scalar-relativistic PBE0 predicts that an isolated pair of neutral Hf and Tl atoms (lowest electronic state found, relative to the separate atoms) (remark: not checked against measurements; lacks spin-orbit coupling, which matters here) has an interaction energy at a separation of 1.2 Å of 134.8 eV, an interaction energy at a separation of 1.3 Å of 89.10 eV, an interaction energy at a separation of 1.4 Å of 59.62 eV, an interaction energy at a separation of 1.5 Å of 40.28 eV, an interaction energy at a separation of 1.6 Å of 27.30 eV and an interaction energy at a separation of 1.8 Å of 11.98 eV.